Calculated properties

- ZrO2 (Pca2₁) doped with Ce at 12.5% of the cation sublattice, (001) film, biaxial strain ε = -2%, one quasi-random cation arrangement in a Zr28Ce4O64 cell: DFT (PBEsol) (remark: not checked against measurements) a-axis lattice parameter 5.184 Å, unit-cell parameter b 5.000 Å, cell parameter c 5.204 Å
- aqueous-phase reaction between H2O and SiH(OH)2(OSiH3) forming SiH3(OH) and SiH(OH)3, 1 M in pure H2O, no dissociation, no explicit solvent waters: PBE0-D3(BJ)/SMD//B3LYP-D4 (remark: checked against only a few measurements) reaction free energy at 25 °C 4.6 kJ mol⁻¹